DFT results

(10-11)-oriented CoIr surface (No. 166), 6.8 Å thin film
functional: DFT-PBEsol
magnetic moment: 0.9 μB/atom

(100)-oriented GaP surface (No. 136), 13.3 Å thin film
functional: hybrid DFT (HSE06)
surface energy: 0.5 J/m2
experiment: GaP (F-43m): surface energy 2.6 J/m² (single crystal, (100) face, indentation bend fracture)